DFT results

DFT (r2SCAN) predicts that O_C at the C core of the Frank partial bounding an intrinsic stacking fault in silicon carbide (P63mc) (4H, 1/4[0001] Burgers vector, ⟨11-20⟩ line, (0001) fault, lowest core configuration found, one defect per 12.3 Å of dislocation line) has a shortest interatomic distance from O in the bulk crystal (charge state +2) of 2.00 Å and a Löwdin partial charge of O in the bulk for the +2 charge state of -0.68 e.

DFT (r2SCAN) gives O substituting for N at an undissociated basal screw dislocation in aluminum nitride (P63mc) (Burgers vector 1/3⟨11-20⟩, line along ⟨11-20⟩, core structure: shuffle set, in the middle of a six-membered ring, one defect per 12.4 Å of line) a shortest interatomic distance from O in the bulk crystal (charge state +1) of 1.95 Å and a Löwdin partial charge of O in the bulk for the +1 charge state of -0.77 e.